DFT results

surface dissociation of Al(C2H5)(acac)* into Al(C2H5)* and acac* on Al-terminated NiAl(100), acac: acetylacetonate; optB88-vdW//rev-vdW-DF2 (remark: this method puts whole depositions too far uphill); reaction energy (each species adsorbed separately) 0.10 eV
amorphous In-Ga mixed oxide with a molar In-to-Ga ratio of 2:1, In atom (bonded to 6 O; 3.78 Å from the defect) at an O vacancy (charge 0; the missing O was bonded to 1 In and 2 Ga; nearest metals Ga at 1.7 Å, Ga at 2.0 Å, In at 2.4 Å, In at 2.9 Å and Ga at 3.7 Å); LAK on r2SCAN geometries (remark: such values missed their lab check, which had only other elements; a learned potential made the glass; it may ionize in a larger cell); quadrupole coupling C_Q of ¹¹⁵In 216 MHz
a shorted capacitor of wurtzite ZnO (0001) between CoAl(110) electrodes, 8 cation planes thick, CsCl-type CoAl strained to fit the film, single domain, at the interface that the polarization points away from; r2SCAN+rVV10 (remark: not checked against measurements; an interface reacted); areal density of contacts from the film's O to the electrode's Al 13.3 per nm²; shortest length of contacts from the film's O to the electrode's Al 1.81 Å; mean length of contacts from the film's O to the electrode's Al 1.87 Å; areal density of contacts from the film's O to the electrode's Co 8.9 per nm²; shortest length of contacts from the film's O to the electrode's Co 1.93 Å; mean length of contacts from the film's O to the electrode's Co 2.02 Å
a-InGaZnO (In:Ga:Zn = 2:1:2), O atom (neighbours Ga at 1.88 Å (which has 5 O), Zn at 2.04 Å (4 O), In at 2.18 Å (4 O), In at 2.25 Å (6 O); 2.43 Å from the defect) at an O vacancy (charge +2; the missing O was bonded to 2 In and 1 Zn; nearest metals In at 1.7 Å, In at 2.4 Å, Zn at 2.8 Å, Ga at 3.1 Å and Zn at 3.5 Å); r2SCAN ΔSCF (remark: not checked against measurements; a learned potential made the glass; without the cell's charged background, about 0.2 eV higher per unit of positive charge); core-level O 1s binding-energy shift (relative to its element's mean in the defect-free film) 0.72 eV
amorphous InGaZnO4 generated with a cooling rate of 270 K/ps, O atom (neighbours Ga at 1.80 Å (which has 4 O), Ga at 1.91 Å (5 O), In at 2.18 Å (5 O); 1.93 Å from the defect) at an O vacancy (charge +2; the missing O was bonded to 1 In, 2 Ga and 1 Zn; nearest metals Ga at 2.1 Å, In at 2.2 Å, Ga at 2.3 Å, Zn at 2.4 Å and Ga at 3.6 Å), 1 eV line broadening, absolute energy scale set by the measured peak of ZnO; r2SCAN with a full core hole (remark: not checked against measurements; a learned potential made the glass); peak cross-section of the O K-edge absorption (the only peak) 1.16 Mb
W(110)/a-Al2O3/W(110) (+6.2 O/nm²), Al atom (bonded to 5 O at 1.81 to 1.94 Å; 2.3 Å from the defect's centre; 3.4 Å into the amorphous Al2O3 from the electrode's outer plane) at an O vacancy (3.8 Å into the amorphous Al2O3 from the electrode's outer plane) in a stack; r2SCAN ΔSCF (remark: atoms' shifts narrowly missed their lab check; one small model of the interface; the stack has a lower, rebuilt form; includes a wider rearrangement of the stack; a lower structure may be missing; a final state screened by an electron from the metal, up to 1 eV under the poorly screened one; the oxide's binding energies are probably too high); core-level Al 2p binding energy (from the Fermi level, calibrated to one measured line) 76.02 eV
amorphous In-Zn mixed oxide with a molar In-to-Zn ratio of 2:1, In atom (bonded to 6 O; 3.64 Å from the defect) at an O vacancy (charge +2; the missing O was bonded to 3 In; nearest metals In at 1.9 Å, In at 2.2 Å, In at 2.5 Å, In at 3.0 Å and In at 3.2 Å); r2SCAN (remark: such values missed their lab check, which had only other elements; a learned potential made the glass); quadrupole coupling C_Q of ¹¹⁵In 137 MHz; field-gradient asymmetry η 0.73
periodic anatase TiO2/HfO2 (001) heterostructure, period of 2 and 1 cation planes, stress-free, C2/c, ideal anatase frame with a ≤ b, single domain, 0 K, clamped cell; r2SCAN+rVV10 with PBEsol's Born charges and ε∞ (remark: this method missed its lab check); lowest principal static permittivity 18.4; middle principal static permittivity 44.6; highest principal static permittivity 50.0
metal-ferroelectric-metal stack of (001)-oriented P4mm PbZr0.5Ti0.5O3 and Pd(001) electrodes at zero bias, 16 cation planes thick, ending in (Zr,Ti)O2 below and PbO above, ordered alloy, fcc Pd strained to fit the film, single domain, polarized toward the top interface; r2SCAN+rVV10 (remark: not checked against measurements; sensitive to the k-mesh; sensitive to spin); electric displacement field in the film's middle 86.9 μC/cm²
intermediate of the gas-phase protolysis PtH(CH3)(cod) + H2 → PtH2(cod) + CH4, singlet, whose only reacting bonds are the old Pt-C and the new Pt-H; cod: 1,5-cyclooctadiene; PBE0-D3(BJ)//ωB97X-D3(BJ) (remark: not checked against measurements); enthalpy at 298 K relative to the separated reactants 32.3 kJ/mol
α-SiO2(0001) (quartz) with 9.7 geminal Si–OH groups per nm², intact adsorbed acetic acid, coverage = 0.70/nm2; r2SCAN on r2SCAN+rVV10 geometries; shift of the vacuum level by the adsorbate (relative to the adsorbate-free surface) -0.61 eV
baddeleyite-type hafnium dioxide, S_O-Ti_Hf pair, lowest-energy configuration for each charge state; HSE06 (remark: not checked against measurements); relaxation volume (charge -1, Fermi level at the valence band top) 6.7 Å³; relaxation volume (charge -1, Fermi level at the conduction band bottom) 6.6 Å³
diplatinum silicide in I4/mmm, free-standing 3.08 nm thick (001) film, 21 atomic planes, both outermost planes Si, [010] transport at 300 K; RPBE on rescaled r2SCAN geometries (remark: not checked against measurements); ballistic conductance per width 14.8 G₀/nm; ballistic conductance per cross-sectional area 0.368 ×10¹⁵ S/m²; ratio to the bulk's ballistic conductance per area 0.752; ratio to the bulk's conductivity (at the same constant relaxation time) 0.516
ZrCl4 adsorbed on a fluorinated α-Al2O3(1-102) surface bearing 8.2 terminal F/nm² and 8.2 bridging F/nm², intact molecule, surface coverage 0.82 nm^-2; r2SCAN+rVV10 (remark: partly dissociated, with a bond stretched by over 18%; the surface is metastable, as it has a lower form; a bond of the surface opens); deformation energy of the surface 1.97 eV; deformation energy of the adsorbate 2.36 eV; interaction energy of the deformed adsorbate and surface -6.25 eV; nonlocal dispersion term of the adsorption energy -0.42 eV; zero-point energy change on adsorption 0.04 eV; highest harmonic wavenumber of the adsorbate 488 cm-1
zinc monoxide, point defect S_O, neutral charge state; r2SCAN + T-matrix (remark: not checked against measurements); lowest resonant phonon-scattering frequency (sharp or broad, from the scattering phase shifts) 2.7 THz
aqueous TaO(OH)2-OTaO(OH)2 + HF2⁻ reaction (Ta–O cleavage, Ta2O5 cluster model), no further explicit solvent waters, etchant at 1 M, metal binds the new group first; r2SCAN-D4/SMD//B3LYP-D4 (remark: this method missed its lab check; in ωB97M-V/SMD it lies below a neighboring minimum, so is no barrier from that side; includes the metal's uptake of water; the metal may hold too few waters; with so few waters the separated reactants lie too high, so the etchant seems too reactive; forms with a further bridge, which can be much lower, were left out); Gibbs energy of the second transition state relative to the separated reactants (Ta-F forms and H transfer, 25 °C) -54.8 kJ/mol
amorphous In-Ga mixed oxide with a molar In-to-Ga ratio of 1:1, O atom (bonded to 2 In and 1 Ga at 1.88 to 2.13 Å), quenched structure 7, no defects; r2SCAN (remark: such values missed their lab check; a learned potential made the glass); quadrupole coupling C_Q of ¹⁷O 6.48 MHz; field-gradient asymmetry η 0.51
aqueous cleavage of the Si-Sb bond of SiF3-SbH2 (a cluster model of antimony-doped silicon) by HF, 3 extra explicit H2O, [etchant] = 1 M, associative alternative to the lowest pathway found; PBE0-D3(BJ)/SMD//B3LYP-D4 (remark: this method missed its lab check); Gibbs energy barrier at 25 °C (largest rise from the reactants or any minimum reached first) 69.0 kJ/mol
Pd adatom on Mo(100); transition-state theory on r2SCAN+rVV10 with PBEsol's prefactor (remark: this method missed its lab check on barriers; probably depends on the cell's size; the slab's magnetism may be an artefact; the prefactor is assumed, and may be tenfold off); rate per path of exchange with a surface atom (25 °C) 4.7e-07 s⁻¹; rate per path of exchange with a surface atom (100 °C) 0.0027 s⁻¹; rate per path of exchange with a surface atom (250 °C) 54 s⁻¹; rate per path of exchange with a surface atom (400 °C) 13000 s⁻¹
free-standing wurtzite (P6_3mc) ZnO(10-10) slab with 6 cation layers, dopants in the second cation layer: 1 Ca for Zn in a bare 2×1 cell of 34 Å²; one-shot HSE06 on r2SCAN+rVV10 orbitals and geometries (remark: not checked against measurements; the k-mesh can miss a band edge); ionisation energy (face near the dopants) 7.15 eV; ionisation energy (far face) 6.94 eV; electron affinity (face near the dopants) 4.68 eV; electron affinity (far face) 4.48 eV; computed band gap (counting any surface states) 2.46 eV
gas-phase reaction of IrCl(CO)3 with CH4 giving the oxidative-addition product IrH(CH3)Cl(CO)3; r2SCAN-D4//ωB97X-D3(BJ) (remark: the same calculation in ωB97M-V missed its lab check on transition metals' reaction enthalpies); reaction enthalpy at 298 K 48.4 kJ/mol
a shorted capacitor of polar (Pca21) Hf0.5Zr0.5O2 (001) between RuAl(110) electrodes, 8 cation planes thick, ordered alloy, CsCl-type RuAl strained to fit the film, abrupt single-domain model, polarization counted from cubic fluorite, with 1/2 H added for each outermost cation at its top interface, polarized toward the top interface, at the interface that the polarization points away from; r2SCAN+rVV10 (remark: not checked against measurements); areal density of contacts from the film's Zr to the electrode's Ru 6.3 per nm²; shortest length of contacts from the film's Zr to the electrode's Ru 2.72 Å; mean length of contacts from the film's Zr to the electrode's Ru 3.27 Å; areal density of contacts from the film's Hf to the electrode's Ru 6.3 per nm²; shortest length of contacts from the film's Hf to the electrode's Ru 2.77 Å; mean length of contacts from the film's Hf to the electrode's Ru 3.32 Å
decomposition of Mo(CH3NCH2)* to Mo* + CH3NCH2* on Si-terminated Mo3Si(110) pre-dosed with 17.7 Si per nm², in-plane cell area 1.35 nm²; harmonic transition-state theory on rev-vdW-DF2 (remark: this method missed its lab check on clean surfaces' barriers; the surface itself rearranges; the barrier may be too high, as the path starts above the reactants' lowest state; the search may have missed a lower arrangement of the layer; only an estimate, as no saddle converged); log10 of the forward rate constant in s⁻¹ (200 °C) -2.9; log10 of the forward rate constant in s⁻¹ (300 °C) 0.1; log10 of the forward rate constant in s⁻¹ (400 °C) 2.2
zinc telluride, point defect Sb_Zn, spin state with total moment 1 μB for defect charge 0 and 0 μB for defect charge -1; HISS (remark: such values missed their lab check); relaxation energy (charge 0, from the geometry of charge -1) 0.82 eV; relaxation energy (charge -1, from the geometry of charge 0) 0.46 eV
monoclinic gallia, Cl_O-Fe_Ga pair, charge +1, spin 5/2, on the O site with 3 Ga at a mean 1.91 Å and the Ga site with 6 O at a mean 2.00 Å, about C1 symmetry, nucleus: Ga with 4 O at 1.83 to 1.86 Å, 3.38 Å from the atom with the most spin; HSE06 (remark: the isotropic part lacks core polarization); principal ⁶⁹Ga hyperfine value (smallest in size) 5.22 MHz; principal ⁶⁹Ga hyperfine value (middle in size) 5.76 MHz; principal ⁶⁹Ga hyperfine value (largest in size) 8.01 MHz
Ru36Al54C10 as a non-crystalline solid, amorphized by a melt-quench cycle; PBEsol (remark: some light atoms bonded to each other; not fully relaxed; a learned potential made the glass); density 6.25 g/cm³
reaction Rh(EtCp)(chd)* + O* → Rh(cyclo[C(CHCH3)CHCHCHCH])(chd)* + OH* on Rh(111) precovered with 7.6 O per nm², 1.57 nm² cell, chd: 1,3-cyclohexadiene; optB88-vdW//rev-vdW-DF2 (remark: the same calculation in rev-vdW-DF2 missed its lab check on clean surfaces' barriers; the layer rearranges into a lower form than its reference; includes a transfer of charge that depends on the cell, and is probably overstated; the layer has a lower arrangement that the search missed; the search may have missed a lower arrangement of the layer); activation barrier from the separately adsorbed reactants 0.95 eV
reaction of adsorbed MoO(NH2)Cl3 with adsorbed H to produce adsorbed MoO(NH2)Cl2 and HCl on the Mo/N-terminated (001) surface of β-Mo2N; rev-vdW-DF2 (remark: this method missed its lab check; a much lower path may exist; the path's real top is probably higher; only an estimate, as no saddle converged); activation barrier from the separately adsorbed reactants 4.38 eV
amorphous In-Ga-Zn oxide (In:Ga:Zn = 2:1:3), O atom (bonded to 1 In and 3 Zn at 2.02 to 2.26 Å), defect-free, quenched sample 5; r2SCAN (remark: such values missed their lab check; a learned potential made the glass); quadrupole coupling C_Q of ¹⁷O 2.54 MHz; field-gradient asymmetry η 0.79
wurtzite GaN in P63mc, Ca on Ga's site next to P on N's site, charge 0, C3v symmetry, local vibrational mode: the highest of 2, 2-fold degenerate, in a phonon gap; r2SCAN; share of the mode's kinetic energy (on the defect's P) 0.73; share of the mode's kinetic energy (on a Ga 2.21 Å from the defect's P, the highest in share of 3 such) 0.08; share of the mode's kinetic energy (on a Ga 2.21 Å from the defect's P, the 2nd highest in share of 3 such) 0.08; share of the mode's kinetic energy (on a Ga 2.21 Å from the defect's P, the 3rd highest in share of 3 such) 0.08
magnesium monoxide, point defect Re_Mg, defect charge -1, concentration 1e20 cm⁻³, carrier-phonon scattering not included; PBEsol (partly with r2SCAN force constants) + T-matrix and Boltzmann transport (remark: the same calculation in r2SCAN missed its lab check on dopants that give free carriers; the defect's scattering is probably a little low); mean phonon-defect scattering rate (2 THz) 7.9 ns⁻¹; mean phonon-defect scattering rate (3 THz) 79 ns⁻¹; mean phonon-defect scattering rate (4 THz) 410 ns⁻¹; mean phonon-defect scattering rate (6 THz) 220 ns⁻¹; mean phonon-defect scattering rate (8 THz) 120 ns⁻¹; mean phonon-defect scattering rate (12 THz) 140 ns⁻¹
free-standing ZrO2 slab (parent phase: monoclinic P21/c, orientation: (-111), cation layers: 6), adsorbate-free, 2 In substituted for Zr and 1 O removed per 44 Å² cell, In at the film center; r2SCAN+rVV10 (remark: not checked against measurements); mean change on doping in the bond vectors of cation layer 1 (counted from the surface, mean of both faces) 0.03 Å; mean change on doping in the bond vectors of cation layer 2 (counted from the surface, mean of both faces) 0.05 Å; mean change on doping in the bond vectors of cation layer 3 (counted from the surface, mean of both faces) 0.24 Å